r²SCAN+rVV10 run on slab model of the tetragonal HfO2 (110) surface (P42/nmc, free-standing, 12 cation layers), indexed on a 3.6 × 3.6 × 5.2 Å cell, bare (remark: this method missed its lab check; it may have no barrier to the lower form; only metastable) finished: percent change in the distance between cation planes 1 and 2 with respect to the bulk (counting inward from each surface and averaging the two) = 5.1 %, percent change in the distance between cation planes 2 and 3 with respect to the bulk (counting inward from each surface and averaging the two) = 4.7 %, percent change in the distance between cation planes 3 and 4 with respect to the bulk (counting inward from each surface and averaging the two) = 2.0 %, percent change in the distance between cation planes 4 and 5 with respect to the bulk (counting inward from each surface and averaging the two) = 1.2 %, percent change in the distance between cation planes 5 and 6 with respect to the bulk (counting inward from each surface and averaging the two) = 0.3 %, percent change in the distance between cation planes 6 and 7 with respect to the bulk (counting inward from each surface and averaging the two) = 0.2 %
r²SCAN+rVV10 run on free-standing (010) nanosheet of β-Ga2O3 (C2/m) containing 10 layers of cations, indexed on a 12.2 × 3.0 × 5.8 Å cell, in-plane lattice relaxed, with areas as cut, bare (remark: this method missed its lab check) finished: percent change in the distance between cation planes 1 and 2 with respect to the bulk (counting inward from each surface and averaging the two) = 15.4 %, percent change in the distance between cation planes 2 and 3 with respect to the bulk (counting inward from each surface and averaging the two) = -2.5 %, percent change in the distance between cation planes 3 and 4 with respect to the bulk (counting inward from each surface and averaging the two) = 2.7 %, percent change in the distance between cation planes 4 and 5 with respect to the bulk (counting inward from each surface and averaging the two) = -0.6 %, percent change in the distance between cation planes 5 and 6 with respect to the bulk (counting inward from each surface and averaging the two) = 1.6 %
r²SCAN+rVV10 run on a free-standing (111) film of 5 cation layers cut from monoclinic (P21/c) Hf0.5Zr0.5O2, Hf and Zr in alternate planes, with 3 NH3 taken up on each face per 49 Å² cell (remark: not checked against measurements) finished: percent change in the distance between cation planes 1 and 2 with respect to the bulk (counting inward from each surface and averaging the two) = 0.0 %, percent change in the distance between cation planes 2 and 3 with respect to the bulk (counting inward from each surface and averaging the two) = 0.2 %